{"formula": "amorphous SiO_x (x = 1.75) in a supercell of composition Si40O70", "case": "reaction Si-Si + HBr → Si-Br + H-Si of one molecule with one Si-Si bond, at one 2.37 Å bond picked for a low transition state, with the attacked Si bonded to 3 O and 1 Si, and the leaving Si to 3 O and 1 Si at angles of 107°, 110° and 112° to the bond, with the molecule beside it, before it reacts", "xc": "r²SCAN+rVV10", "remark": "the glass is a bond-switching model", "Bader charge of the attacked Si [e]": 2.46, "Bader charge of the leaving Si [e]": 2.44, "Bader charge of the molecule's Br [e]": -0.23, "Bader charge of the transferred H [e]": 0.24}
{"formula": "Si32C16O48H32 supercell representing OSG (SiCOH) with one CH2 bridge per three oxygen bridges", "case": "reaction Si-C + H2S → Si-SH + H-C of one molecule with one Si-C bond, a single Si–C bond of 1.85 Å picked for a low-lying TS, where the attacked Si has 2 O and 2 C neighbours and the leaving C has 2 H and 2 Si, inclined at 106°, 111° and 114° to the bond, without the molecule (pristine bond)", "xc": "r²SCAN+rVV10", "remark": "the glass is a bond-switching model", "Bader charge of the attacked Si [e]": 3.04, "Bader charge of the leaving C [e]": -1.46}
{"formula": "hydrogenated amorphous silicon carbon nitride (SiCN:H) with 21 at.% H (model composition Si46N32C26H28)", "case": "reaction Si-N + H2 → Si-H + H-N of one molecule with one Si-N bond, single representative site, r(Si–N) = 1.79 Å, 4 N on the target Si, 3 Si on the leaving N, angles to the bond 115°/124°, before the molecule is introduced", "xc": "r²SCAN+rVV10", "remark": "the glass is a bond-switching model", "Bader charge of the attacked Si [e]": 3.02, "Bader charge of the leaving N [e]": -2.30}
{"formula": "Hf2Si2O5N2 with an amorphous structure", "case": "reaction Si-N + HCl → Si-Cl + H-N of one molecule with one Si-N bond, at one 1.7 Å bond picked for a low transition state, with the attacked Si bonded to 3 O and 1 N, and the leaving N to 2 Si and 2 Hf at angles of 88°, 121° and 142° to the bond, in the product", "xc": "r²SCAN+rVV10", "remark": "a learned potential made the glass; the attacked bond doesn't fully break", "Bader charge of the attacked Si [e]": 3.18, "Bader charge of the leaving N [e]": -1.97, "Bader charge of the molecule's Cl [e]": -0.74, "Bader charge of the transferred H [e]": 0.44}
{"formula": "ordinary-density a-SiO2 constructed with a bond-switching algorithm", "case": "reaction Si-O + HCl → Si-Cl + H-O of one molecule with one Si-O bond, state: pre-reaction complex, site: one bond selected for low TS energy, length: 1.64 Å, attacked Si neighbours: 4 O, leaving O neighbours: 2 Si, bond angle at leaving O: 113°", "xc": "r²SCAN+rVV10", "remark": "the glass is a bond-switching model", "Bader charge of the attacked Si [e]": 3.25, "Bader charge of the leaving O [e]": -1.64, "Bader charge of the molecule's Cl [e]": -0.33, "Bader charge of the transferred H [e]": 0.33}
{"formula": "Zn2SiO4 with an amorphous structure", "case": "reaction Si-O + H2 → Si-H + H-O of one molecule with one Si-O bond, one 1.62 Å Si–O bond chosen for a low transition state, attacked Si bonded to 4 O, leaving O bonded to 1 Si and 2 Zn at 120° and 141° to the bond, in the product", "xc": "r²SCAN+rVV10", "remark": "a learned potential made the glass; other bonds change too; reducing the cations instead may be far more favourable; the attacked bond doesn't fully break", "Bader charge of the attacked Si [e]": 3.16, "Bader charge of the leaving O [e]": -1.43, "Bader charge of the molecule's attacking H [e]": -0.63, "Bader charge of the transferred H [e]": 0.66}
{"formula": "amorphous H12Si108 (a-Si:H, 10 at.% H)", "case": "reaction Si-H + HBr → Si-Br + H2 of one molecule with one Si-H bond, at one 1.49 Å bond picked for a low transition state, with the attacked Si bonded to H at 1.49, Si at 2.37, Si at 2.42 and Si at 2.48 Å, and the leaving H to 1 Si, before the molecule comes", "xc": "r²SCAN+rVV10", "remark": "a learned potential made the glass", "Bader charge of the attacked Si [e]": 0.75, "Bader charge of the leaving H [e]": -0.62}
{"formula": "Si52N56H16 supercell representing Si-rich amorphous SiN:H with 13 at% H", "case": "reaction Si-H + H2 → Si-H + H2 of one molecule with one Si-H bond, at one 1.48 Å bond picked as typical, with the attacked Si bonded to 1 H and 3 N, and the leaving H to 1 Si, in the product", "xc": "r²SCAN+rVV10", "remark": "the glass is a bond-switching model", "Bader charge of the attacked Si [e]": 2.99, "Bader charge of the molecule's attacking H [e]": -0.67}
{"formula": "hydrogenated amorphous silicon-carbon alloy (a-SiC:H) with 42 at.% H (model composition Si40C44H60)", "case": "reaction Si-CH3 + H2S → Si-SH + CH4 of one molecule with one Si-CH3 bond, representative site with a 1.89 Å Si–C bond, target Si bound to 4 C, leaving C bound to 3 H and 1 Si inclined at 111°, 111° and 112° to the bond, post-reaction", "xc": "r²SCAN+rVV10", "remark": "the glass is a bond-switching model", "Bader charge of the attacked Si [e]": 2.67, "Bader charge of the molecule's S [e]": -0.63}
{"formula": "porous low-k organosilicate glass (SiCOH) with two methyl groups per three Si atoms (simulated as Si27C18O45H54)", "case": "reaction Si-CH3 + H2S → Si-SH + CH4 of one molecule with one Si-CH3 bond, prior to cleavage of a single 1.84 Å Si–C bond chosen for a low-lying transition state, molecule next to it, target Si bearing 3 O and 1 C, departing C bearing 3 H and 1 Si at 111°, 111° and 112° to that bond", "xc": "r²SCAN+rVV10", "remark": "the glass is a bond-switching model", "Bader charge of the attacked Si [e]": 3.15, "Bader charge of the leaving C [e]": -0.75, "Bader charge of the molecule's S [e]": 0.05, "Bader charge of the transferred H [e]": -0.02}
{"formula": "Y2Si2O7 with an amorphous structure", "case": "reaction Si-O + NH3 → Si-NH2 + H-O of one molecule with one Si-O bond, TS, typical Si–O bond of 1.64 Å, attacked Si: 4 O, leaving O: 1 Si, 2 Y at 121°, 128° to the bond", "xc": "r²SCAN+rVV10", "remark": "a learned potential made the glass; other bonds change too; the highest of 4 saddles; the H passes by way of another atom; a higher saddle may lie on the way", "Bader charge of the attacked Si [e]": 3.15, "Bader charge of the leaving O [e]": -1.40, "Bader charge of the molecule's N [e]": -1.63, "Bader charge of the transferred H [e]": 0.64}
{"formula": "borophosphosilicate glass with three B and two P to 14 Si (modelled as Si28B6P4O75)", "case": "reaction Si-O + H2S → Si-SH + H-O of one molecule with one Si-O bond, at one 1.62 Å bond picked as typical, with the attacked Si bonded to 4 O, and the leaving O to 2 Si at an angle of 136° to the bond, with the molecule beside it, before it reacts", "xc": "r²SCAN+rVV10", "remark": "the glass is a bond-switching model", "Bader charge of the attacked Si [e]": 3.26, "Bader charge of the leaving O [e]": -1.64, "Bader charge of the molecule's S [e]": 0.06, "Bader charge of the transferred H [e]": -0.01}
{"formula": "La2Si2O7 with an amorphous structure", "case": "reaction Si-O + HF → Si-F + H-O of one molecule with one Si-O bond, Si–O bond length 1.6 Å (typical), attacked Si with 4 O neighbours, leaving O with 1 Si and 2 La neighbours at 124° and 134° to the bond, molecule absent", "xc": "r²SCAN+rVV10", "remark": "a learned potential made the glass", "Bader charge of the attacked Si [e]": 3.22, "Bader charge of the leaving O [e]": -1.55}
{"formula": "amorphous SiOₓ with x = 1.5 (modelled as Si44O66)", "case": "reaction Si-Si + HCl → Si-Cl + H-Si of one molecule with one Si-Si bond, at one 2.37 Å bond picked as typical, with the attacked Si bonded to 3 O and 1 Si, and the leaving Si to 2 O and 2 Si at angles of 99°, 109° and 117° to the bond, with the molecule beside it, before it reacts", "xc": "r²SCAN+rVV10", "remark": "the glass is a bond-switching model", "Bader charge of the attacked Si [e]": 2.25, "Bader charge of the leaving Si [e]": 1.93, "Bader charge of the molecule's Cl [e]": -0.44, "Bader charge of the transferred H [e]": 0.42}
{"formula": "Si4O5N2 with an amorphous structure", "case": "reaction Si-N + HBr → Si-Br + H-N of one molecule with one Si-N bond, at the TS of a bond of 1.73 Å taken as typical, attacked Si having 2 O and 2 N neighbours, leaving N having 3 Si neighbours at 107° and 129° from the bond", "xc": "r²SCAN+rVV10", "remark": "a learned potential made the glass; the highest of 2 saddles; the attacked bond doesn't fully break", "Bader charge of the attacked Si [e]": 3.17, "Bader charge of the leaving N [e]": -2.14, "Bader charge of the molecule's Br [e]": -0.57, "Bader charge of the transferred H [e]": 0.41}
{"formula": "Al2SiO5 with an amorphous structure", "case": "reaction Si-O + HCl → Si-Cl + H-O of one molecule with one Si-O bond, at one 1.61 Å bond picked for a low product, with the attacked Si bonded to 4 O, and the leaving O to 1 Si and 1 Al at an angle of 113° to the bond, before the molecule comes", "xc": "r²SCAN+rVV10", "remark": "a learned potential made the glass", "Bader charge of the attacked Si [e]": 3.22, "Bader charge of the leaving O [e]": -1.62}
{"formula": "hydrogen-free a-SiOC containing 9 at.% carbon (Si42C10O64 cell)", "case": "reaction Si-C + HCl → Si-Cl + H-C of one molecule with one Si-C bond, at one 1.88 Å bond picked for a low product, with the attacked Si bonded to 3 O and 1 C, and the leaving C to 4 Si at angles of 108°, 110° and 128° to the bond, at the transition state", "xc": "r²SCAN+rVV10", "remark": "the glass is a bond-switching model; other bonds change too; the highest of 2 saddles", "Bader charge of the attacked Si [e]": 3.14, "Bader charge of the leaving C [e]": -2.47, "Bader charge of the molecule's Cl [e]": -0.55, "Bader charge of the transferred H [e]": 0.27}
{"formula": "TiSi2O6 with an amorphous structure", "case": "reaction Si-O + H2O → Si-OH + H-O of one molecule with one Si-O bond, at one 1.61 Å bond picked for a low transition state, with the attacked Si bonded to 4 O, and the leaving O to 1 Si and 2 Ti at angles of 111° and 138° to the bond, before the molecule comes", "xc": "r²SCAN+rVV10", "remark": "a learned potential made the glass", "Bader charge of the attacked Si [e]": 3.25, "Bader charge of the leaving O [e]": -1.45}
{"formula": "amorphous SiO2 with one OH group to six Si (modelled as Si36O75H6)", "case": "reaction Si-OH + CH3OH → Si-OCH3 + H2O of one molecule with one Si-OH bond, at one 1.61 Å bond picked for a low transition state, with the attacked Si bonded to 4 O, and the leaving O to 1 H and 1 Si at an angle of 121° to the bond, in the product", "xc": "r²SCAN+rVV10", "remark": "the glass is a bond-switching model", "Bader charge of the attacked Si [e]": 3.25, "Bader charge of the molecule's O [e]": -1.42}
{"formula": "HfSiO4 with an amorphous structure", "case": "reaction Si-O + HBr → Si-Br + H-O of one molecule with one Si-O bond, one 1.62 Å bond taken as typical, in a 138° Si–O–Si linkage with 4 O on the attacked Si and 2 Si on the leaving-group O, once the product has formed", "xc": "r²SCAN+rVV10", "remark": "a learned potential made the glass; other bonds change too", "Bader charge of the attacked Si [e]": 3.13, "Bader charge of the leaving O [e]": -1.47, "Bader charge of the molecule's Br [e]": -0.68, "Bader charge of the transferred H [e]": 0.67}
{"formula": "organosilicate glass (SiCOH) with one methyl group to each Si (modelled as Si22C22O33H66)", "case": "reaction Si-CH3 + HBr → Si-Br + CH4 of one molecule with one Si-CH3 bond, at one 1.85 Å bond picked for a low transition state, with the attacked Si bonded to 2 O and 2 C, and the leaving C to 3 H and 1 Si at angles of 111°, 111° and 113° to the bond, in the product", "xc": "r²SCAN+rVV10", "remark": "the glass is a bond-switching model", "Bader charge of the attacked Si [e]": 3.01, "Bader charge of the molecule's Br [e]": -0.71}
{"formula": "Si2N2O with an amorphous structure", "case": "reaction Si-N + H2S → Si-SH + H-N of one molecule with one Si-N bond, at one 1.72 Å bond picked for a low transition state, with the attacked Si bonded to 1 O and 3 N, and the leaving N to 3 Si at angles of 87° and 122° to the bond, with the molecule beside it, before it reacts", "xc": "r²SCAN+rVV10", "remark": "a learned potential made the glass", "Bader charge of the attacked Si [e]": 3.13, "Bader charge of the leaving N [e]": -2.28, "Bader charge of the molecule's S [e]": 0.06, "Bader charge of the transferred H [e]": -0.02}
{"formula": "Na2Si2O5 with an amorphous structure", "case": "reaction Si-O + HF → Si-F + H-O of one molecule with one Si-O bond, one 1.64 Å bond taken as typical, in a 130° Si–O–Si linkage with 4 O on the attacked Si and 2 Si on the leaving-group O, once the product has formed", "xc": "r²SCAN+rVV10", "remark": "a learned potential made the glass; other bonds change too", "Bader charge of the attacked Si [e]": 3.24, "Bader charge of the leaving O [e]": -1.53, "Bader charge of the molecule's F [e]": -0.88, "Bader charge of the transferred H [e]": 0.68}
{"formula": "amorphous SiOCN with 11% H (modelled as Si40O40N18C10H14)", "case": "reaction Si-N + CH3OH → Si-OCH3 + H-N of one molecule with one Si-N bond, at one 1.72 Å bond picked as typical, with the attacked Si bonded to 2 O and 2 N, and the leaving N to 3 Si at angles of 122° and 127° to the bond, before the molecule comes", "xc": "r²SCAN+rVV10", "remark": "the glass is a bond-switching model", "Bader charge of the attacked Si [e]": 3.18, "Bader charge of the leaving N [e]": -2.30}